First-principles data

formula, system, theory, remark, ⁷¹Ga QCC (C_Q) [MHz]
amorphous InGaZnO4 generated with a cooling rate of 3 K/ps, "Ga atom (bonded to 4 O; 2.80 Å from the defect) at interstitial H (charge -1; as a hydroxyl; nearest metals Zn at 2.3 Å, Ga at 2.3 Å, In at 2.5 Å, Ga at 2.8 Å and In at 2.8 Å)", HSE06 on r2SCAN geometries, "such values missed their lab check; a learned potential made the glass; it may ionize in a larger cell; metals trap two of the electrons, and in HSE06 such forms are almost never as stable as charge +1", 25.7